Calculated properties

[DFT (r2SCAN)] Ag2Au3In (Pmmn): product of resistivity and electron mean free path along the least favourable axis = 16.6 ×10⁻¹⁶ Ω m²
[DFT (r2SCAN)] ScMgRu (Cmcm): product of resistivity and electron mean free path along the least favourable axis = 18.4 ×10⁻¹⁶ Ω m²
[r2SCAN+rVV10] HfNbTe4 (C2/m): product of resistivity and electron mean free path along the least favourable axis = 85.0 ×10⁻¹⁶ Ω m², charge-current spin polarization P_j = 2 %
[DFT (r2SCAN)] Mn4GeS8 (R-3m): product of resistivity and electron mean free path along the least favourable axis = 33.3 ×10⁻¹⁶ Ω m², charge-current spin polarization P_j = 91 %
[r2SCAN+rVV10] Cu2PdTe6 (P-31m): product of resistivity and electron mean free path along the least favourable axis = 13.8 ×10⁻¹⁶ Ω m²
[r2SCAN+rVV10] ZrInBi2 (P4/mmm): product of resistivity and electron mean free path along the least favourable axis = 17.3 ×10⁻¹⁶ Ω m²
[r2SCAN+rVV10] ordered Sr1.5Ca0.5Pd (C2/m): product of resistivity and electron mean free path along the least favourable axis = 46.2 ×10⁻¹⁶ Ω m²
[DFT (r2SCAN)] Mg3Cu4Ge4 (Immm): product of resistivity and electron mean free path along the least favourable axis = 20.6 ×10⁻¹⁶ Ω m²
[DFT (r2SCAN)] ordered Hf0.5Ti0.5Sb0.5As0.5 (P63mc): product of resistivity and electron mean free path along the least favourable axis = 47.7 ×10⁻¹⁶ Ω m²
[DFT (r2SCAN)] Mg3In4Al (I4/mmm): product of resistivity and electron mean free path along the least favourable axis = 12.0 ×10⁻¹⁶ Ω m²
[DFT (r2SCAN)] Sr2Au3Zn5 (Ibam): product of resistivity and electron mean free path along the least favourable axis = 21.8 ×10⁻¹⁶ Ω m²
[DFT (r2SCAN)] Ti5Ta4W2 (P-1): product of resistivity and electron mean free path along the least favourable axis = 16.6 ×10⁻¹⁶ Ω m²